Compound	Space group	Case	Functional	Result
monoclinic ordered Sr0.25Ca0.75Ge	Cm	[100] axis strained uniaxially by -1%	PBEsol	calculated bandgap energy 0.00 eV
tetragonal Al2GaAsP2	I-4m2	-	HSE06	highest Γ-point phonon frequency of the simulation cell 451.6 cm⁻¹
CsKAl2Pb2	P4mm	-	PBEsol	C44 5.80 GPa; ν (Hill average) 0.262; longitudinal wave speed cL in a polycrystal 2.240 km s⁻¹; transverse sound velocity vt of the polycrystalline aggregate 1.272 km s⁻¹; θD from the mean sound velocity 130.4 K
rhombohedral Hf2CrMn3	R-3m	[1-100] axis strained uniaxially by -1.5%	PBEsol	calculated bandgap energy 0.00 eV